Calculated properties

| compound | space group | system | theory | VBM depth below vacuum [eV] |
|---|---|---|---|---|
| BiCdBaF | - | (100) film, about 9 Å thick (on the ordered crystal's own axes), with As for the outermost Bi | AM05 | 2.32 |
| PtS2 | R-3m | sheet, 2 layers | HSE06+D3 | 6.56 |
| PbScIO6 | P312 | (11-20) face, 5.4 Å film | DFT-HSE06 | 7.76 |
| BiMgS2Br | - | (100) film, about 13 Å thick (on the ordered crystal's own axes), with Sb for the outermost Bi | HISS | 6.49 |
| CrLiGe2O6 | C2/c | (001) face, 10.2 Å film | DFT-HSE06 | 7.12 |
| Al2CO | I-42d | (110) surface, 7.8 Å film | DFT (LDA) | 5.09 |
| SiAsS | P-1 | sheet, 1 layer | r2SCAN+D3(BJ) | 5.78 |
| AgSrTeF | P4/nmm | (100) face, 8.6 Å film | DFT (LDA) | 3.32 |